First-principles data

Calculations on Mn2Ge in I4/mmm with LDA, by a search for non-collinear orders yield a net moment μ_net with unconstrained spin directions of 2.57 μB per formula unit. Calculations on Fe5Li2S8 in P1 with r2SCAN, by a search for non-collinear orders yield a net moment μ_net with unconstrained spin directions of 4.00 μB per formula unit. With r2SCAN, by a search for non-collinear orders, we obtain for MnOSSr in P63mc a net moment μ_net with unconstrained spin directions of 0.00 μB per formula unit.